Simulation summary

PET-OMat-S (machine-learned potential) predicts that Mn substituting for Co in costibite CoSbS (Pmn21) (1 in 8) has a ΔE_sub of 0.34 eV. PBE+D3(BJ) gives a (001)-oriented surface of Mg2ZnO3 (Immm) (9.1 Å thin film) a CBM depth below vacuum of 3.05 eV.